Simulation summary

Q: What does HSE06 give for Er on Cu's site in Cu2O (space group Pn-3m) (remark: spin-orbit coupling matters here, and is left out; a less sure level; 4f levels left out)?
A: The ε(2+/+) − Ev is 1.20 eV and the Ec − ε(2+/+) is 0.84 eV.

Task: estimate the rev-vdW-DF2 result for the band of the antisymmetric Si-N stretch of N bonded to Hf and two Si (mixed with the Hf-N stretch of N bonded to Hf and two Si; one mode per cell) at the reacting site after the step Hf(NEtMe)4 → Hf(NEtMe)3* + NEtMe* on bare (0001) surface of β-Si3N4 (cell area 1.5 nm²) (remark: the product may have lower forms).
Answer: average length of the bonds undergoing the stretching vibration 1.763 angstrom

Task: estimate the PBEsol result for the band of the O-H stretch of OH bonded to Si (2 modes per cell) at the reacting site before the step O-H* + MoO2Cl2 → O-MoO2Cl* + HCl on Si(100)-(2×1), with one OH and one H on each dimer, and every OH on the same side of the row (1.2 nm² cell) (remark: not checked against measurements).
Answer: IIR per cell (E ⊥ surface) 35 km/mol

Q: What does HSE06 give for hexagonal Laves phase MgIr2 (relaxed using the r2SCAN functional)?
A: The a-axis ρ₀λ figure of merit in the constant-mean-free-path approximation is 9.83 ×10⁻¹⁶ Ω m², the c-axis ρ₀λ figure of merit in the constant-mean-free-path approximation is 12.6 ×10⁻¹⁶ Ω m² and the ρλ product (constant mean free path, from the direction-averaged conductivity) is 10.6 ×10⁻¹⁶ Ω m².

Task: estimate the optB88-vdW//rev-vdW-DF2 result for O adatom on Mo(110) already carrying 1.1 C6H6 species/nm² (surface cell area 1.75 nm²) (remark: the same calculation in rev-vdW-DF2 missed its lab check on clean surfaces; the clean surface's cell may differ in width).
Answer: E_ads − E_ads(clean surface), positive if weaker -0.04 eV

Q: What does r2SCAN ΔSCF on r2SCAN+rVV10 geometries give for a Cl atom (bonded to Mo, and to Al of the surface; one of 2 alike) of intact adsorbed MoOCl4 on bare α-Al2O3(0001) (coverage 0.73 per nm²) (remark: not checked against measurements; partly dissociated, with a bond stretched by over 18%; a bond of the surface opens)?
A: The Cl 2p3/2 binding energy shift relative to Cl bonded to Mo in gas-phase MoOCl4 is -1.35 eV, the initial-state term of ΔEB(Cl 2p3/2) relative to Cl attached to Mo in MoOCl4 gas is -1.00 eV and the final-state contribution to the Cl 2p3/2 core-level shift relative to Cl bonded to Mo in gas-phase MoOCl4 is -0.35 eV.

Task: estimate the CCSD(T)//PBE0-D3(BJ) result for the gas-phase reaction InEt → InH + C2H4 (remark: not checked against measurements).
Answer: enthalpy of activation at 298 K (one step) 103.7 kJ mol⁻¹

Task: estimate the ωB97M-V without VV10//ωB97X-D3(BJ) result for gaseous GeMe(NMe2) (name: (dimethylamido)(methyl)germanium).
Answer: μ 1.23 D

Task: estimate the transition-state theory with Eckart tunneling on PBE0-D3(BJ)//ωB97X-D3(BJ) result for the gas-phase reaction HF + Si(NH2)(OSiH3)3 → NH3 + SiF(OSiH3)3 (second reactant: a molecular model of an amino group on oxide; surface modeled: silicon oxynitride) (remark: not checked against measurements; overstated, as the saddle lies below the reactants).
Answer: log10 k at 100 °C (high-pressure limit, k in cm³ molecule⁻¹ s⁻¹) -16.6, log10 k at 200 °C (high-pressure limit, k in cm³ molecule⁻¹ s⁻¹) -16.2, log10 k at 300 °C (high-pressure limit, k in cm³ molecule⁻¹ s⁻¹) -15.9 and log10 k at 400 °C (high-pressure limit, k in cm³ molecule⁻¹ s⁻¹) -15.7

Task: estimate the r2SCAN ΔSCF on r2SCAN+rVV10 geometries result for a surface Ti atom (bonded to 5 N, and to 2 C of the adsorbate; 0.4 Å above the adsorbate-free surface's top heavy atom) beside intact adsorbed 3-hexyne on clean TiN(100) surface (adsorbed at a surface density of 0.86 × 10¹⁴ per cm²) (remark: its lab check passed, but had no case like this; its calibration, in a metal, may not carry over; a bond of the surface opens).
Answer: Ti 2p3/2 binding energy (referenced to the Fermi level, calibrated to one measured line) 454.79 eV

Task: estimate the r2SCAN+rVV10 result for tetragonal P42/nmc ZrO2 co-doped with Nb on 3.12% of cation sites and N on 1.56% of anion sites (fully relaxed, single Zr31NbO63N SQS).
Answer: cell volume per cation 33.57 Å^3

Q: What does PBEsol (partly with r2SCAN force constants) + T-matrix and Boltzmann transport give for a substitutional Ga impurity at the Al site (Ga_Al) in 2H-aluminum nitride (uncharged defects, mean over crystal directions) (remark: the same calculation in r2SCAN missed its lab check)?
A: The κ_lat(300 K) at a defect concentration of 1×10¹⁷ cm⁻³ is 312 W/(m·K), the phonon heat conductivity for 1 × 10¹⁸ defects per cubic centimetre at 300 K is 308 W/(m·K), the lattice thermal conductivity (LTC) with 1 × 10^19 defects/cm^3 at T = 300 K is 274 W/(m·K), the lattice thermal conductivity κL (300 K, 1e20 defects/cm³) is 168 W/(m·K) and the phonon thermal conductivity at 300 K and a defect density of 1 × 10²¹ cm⁻³ is 64.6 W/(m·K).

Task: estimate the r2SCAN result for an O atom (bonded to 1 In and 2 Ga; 3.64 Å from the defect) at an O vacancy (charge 0; the missing O was bonded to 3 In; nearest metals In at 1.8 Å, In at 2.0 Å, In at 2.6 Å, Ga at 3.4 Å and Ga at 4.0 Å) in amorphous phase of In-Ga-Zn-O with 1:2:1 cation stoichiometry (remark: not checked against measurements; a learned potential made the glass; includes a lasting rearrangement of the glass; with the core hole its sign may differ).
Answer: initial-state O 1s core-level binding energy shift relative to the O average in the defect-free film -0.01 eV and O 1s binding energy shift without final-state effects, relative to the same atom in the absence of the defect -0.16 eV

Task: estimate the r2SCAN+rVV10 result for tetragonal (P4mm) BaTiO3(001) sandwiched between short-circuited Rh(001) electrodes (17 cation planes thick, ending in BaO, fcc Rh strained to fit the film, abrupt single-domain model) (remark: not checked against measurements).
Answer: internal electric field along the film normal (positive along the polarization) 1.2 MV/cm

Q: What does PBEsol on HSE06 geometries give for a substitutional W impurity at the Hf site (W_Hf) in m-hafnium oxide (charge 0, spin 1, about C1 symmetry, nucleus: O with 2 Hf at 2.04 to 2.11 Å and 1 W at 2.06 Å, 2.06 Å from the atom with the most spin)?
A: The isotropic hyperfine parameter a for ¹⁷O is 3.07 MHz, the ¹⁷O axial hyperfine parameter b with A∥ = a + 2b is -2.98 MHz, the nuclear quadrupole coupling constant of ¹⁷O is -2.69 MHz and the Voronoi spin population of the atom is 0.095 electrons.

Q: What does transition-state theory with Eckart tunneling on PW6B95-D3(BJ)//ωB97X-D3(BJ) give for the gas-phase reaction HfCpCl3 + C6H5OH → Hf(OC6H5)CpCl2 + HCl (second reactant: a molecular model of a phenolic hydroxyl; surface modeled: an oxidised carbon mask, or a resist) (remark: not checked against measurements)?
A: The log10 k at 100 °C (high-pressure limit, k in cm³ molecule⁻¹ s⁻¹) is -19.7, the log10 k at 200 °C (high-pressure limit, k in cm³ molecule⁻¹ s⁻¹) is -19.0, the log10 k at 300 °C (high-pressure limit, k in cm³ molecule⁻¹ s⁻¹) is -18.6 and the log10 k at 400 °C (high-pressure limit, k in cm³ molecule⁻¹ s⁻¹) is -18.3.